Computed values

Au3 Bi2 Ge2 (space group C2/m) by r2SCAN+rVV10 -> ħω_p 4.71 eV, RMS Fermi velocity 7.48 ×10⁵ m/s, resistivity–mean free path product (ρλ) 17.8 ×10⁻¹⁶ Ω m², minimum unscreened plasma frequency 4.16 eV, largest intraband plasma frequency 5.26 eV, ρλ product along the best axis 15.3 ×10⁻¹⁶ Ω m²
ordered Hf0.25Zr0.75Al2 (space group P3m1) by r²SCAN -> ħω_p 1.95 eV, RMS Fermi velocity 2.76 ×10⁵ m/s, resistivity–mean free path product (ρλ) 42.1 ×10⁻¹⁶ Ω m², minimum unscreened plasma frequency 1.89 eV, largest intraband plasma frequency 2.08 eV, ρλ product along the best axis 41.5 ×10⁻¹⁶ Ω m²
Au6 Mg5 Ni1 (space group Immm) by r²SCAN -> ħω_p 6.14 eV, RMS Fermi velocity 8.33 ×10⁵ m/s, resistivity–mean free path product (ρλ) 11.6 ×10⁻¹⁶ Ω m², minimum unscreened plasma frequency 5.87 eV, largest intraband plasma frequency 6.44 eV, ρλ product along the best axis 10.7 ×10⁻¹⁶ Ω m²
TaGaAl2 (space group I4/mmm) by r²SCAN -> ħω_p 2.22 eV, RMS Fermi velocity 4.62 ×10⁵ m/s, resistivity–mean free path product (ρλ) 57.6 ×10⁻¹⁶ Ω m², minimum unscreened plasma frequency 1.93 eV, largest intraband plasma frequency 2.36 eV, ρλ product along the best axis 55.6 ×10⁻¹⁶ Ω m²
La6CoIrSn2 (space group C2/m) by r²SCAN -> ħω_p 3.00 eV, RMS Fermi velocity 4.28 ×10⁵ m/s, resistivity–mean free path product (ρλ) 24.3 ×10⁻¹⁶ Ω m², minimum unscreened plasma frequency 2.35 eV, largest intraband plasma frequency 3.39 eV, ρλ product along the best axis 20.3 ×10⁻¹⁶ Ω m²
Ir4 P3 Sr1 (space group P4/mmm) by r²SCAN -> ħω_p 4.39 eV, RMS Fermi velocity 6.30 ×10⁵ m/s, resistivity–mean free path product (ρλ) 16.7 ×10⁻¹⁶ Ω m², minimum unscreened plasma frequency 3.17 eV, largest intraband plasma frequency 4.88 eV, ρλ product along the best axis 14.0 ×10⁻¹⁶ Ω m²
Ge1 S5 Sr2 Y1 (space group Cmc2_1) by r²SCAN -> ħω_p 2.40 eV, RMS Fermi velocity 11.9 ×10⁵ m/s, resistivity–mean free path product (ρλ) 102 ×10⁻¹⁶ Ω m², minimum unscreened plasma frequency 0.08 eV, largest intraband plasma frequency 4.15 eV, ρλ product along the best axis 33.9 ×10⁻¹⁶ Ω m²
Ag3 Cu2 Pd4 (space group C2/m) by r²SCAN -> ħω_p 5.73 eV, RMS Fermi velocity 6.45 ×10⁵ m/s, resistivity–mean free path product (ρλ) 11.8 ×10⁻¹⁶ Ω m², minimum unscreened plasma frequency 5.43 eV, largest intraband plasma frequency 6.21 eV, ρλ product along the best axis 11.1 ×10⁻¹⁶ Ω m²
YZnIn (space group Imm2) by r²SCAN -> ħω_p 3.14 eV, RMS Fermi velocity 4.25 ×10⁵ m/s, resistivity–mean free path product (ρλ) 25.4 ×10⁻¹⁶ Ω m², minimum unscreened plasma frequency 2.46 eV, largest intraband plasma frequency 3.44 eV, ρλ product along the best axis 21.6 ×10⁻¹⁶ Ω m²
Nb2 Tc3 Zr1 (space group P4/mmm) by r²SCAN -> ħω_p 5.75 eV, RMS Fermi velocity 7.68 ×10⁵ m/s, resistivity–mean free path product (ρλ) 12.3 ×10⁻¹⁶ Ω m², minimum unscreened plasma frequency 5.17 eV, largest intraband plasma frequency 6.02 eV, ρλ product along the best axis 11.6 ×10⁻¹⁶ Ω m²
YbPdGa2 (space group Cmcm) by r²SCAN -> ħω_p 4.27 eV, RMS Fermi velocity 3.82 ×10⁵ m/s, resistivity–mean free path product (ρλ) 11.2 ×10⁻¹⁶ Ω m², minimum unscreened plasma frequency 4.05 eV, largest intraband plasma frequency 4.57 eV, ρλ product along the best axis 10.6 ×10⁻¹⁶ Ω m²
Ga2 Mg1 Pd4 (space group Cc) by r²SCAN -> ħω_p 4.38 eV, RMS Fermi velocity 6.27 ×10⁵ m/s, resistivity–mean free path product (ρλ) 17.4 ×10⁻¹⁶ Ω m², minimum unscreened plasma frequency 3.65 eV, largest intraband plasma frequency 4.78 eV, ρλ product along the best axis 15.2 ×10⁻¹⁶ Ω m²